Simulation summary

According to DFT (LDA), Li3Sb (space group No. 123) has a density of states within about 0.2 eV of the Fermi level of 0.466 states/eV per atom and a mean Fermi velocity of 5.434 10⁵ m/s.
According to LAK, Ru2CuNi (space group No. 47) has a density of states within about 0.2 eV of the Fermi level of 0.999 states/eV per atom and a mean Fermi velocity of 3.745 10⁵ m/s.
At the DFT-PBE level, PtCoSi4 (space group R-3m) shows a density of states within about 0.2 eV of the Fermi level of 0.196 states/eV per atom.
According to DFT-PBEsol, PtPdGeSi (space group No. 6) has a density of states within about 0.2 eV of the Fermi level of 0.281 states/eV per atom.
At the AM05 level, TiCu (space group No. 166) shows a density of states within about 0.2 eV of the Fermi level of 1.210 states/eV per atom and a mean Fermi velocity of 3.219 10⁵ m/s.
At the WC level, VC (space group No. 187) ((0001)-plane biaxial strain: -1%) shows a density of states within about 0.2 eV of the Fermi level of 0.761 states/eV per atom, a mean Fermi velocity of 2.762 10⁵ m/s, a spin polarisation near the Fermi level of -15.27 %, a largest spin moment on one atom of 0.566 μB, an energy relative to the unstrained cell of 3.331 meV/atom and a mean in-plane stress, positive in tension of -5.685 GPa.
At the DFT-PBE level, OsBC (space group No. 187) shows a density of states within about 0.2 eV of the Fermi level of 0.672 states/eV per atom and a mean Fermi velocity of 5.312 10⁵ m/s.
At the DFT-r2SCAN level, AuTe2I (space group No. 51) ((001)-plane biaxial strain: -2.4%) (remark: doubtful) shows a density of states within about 0.2 eV of the Fermi level of 0.079 states/eV per atom.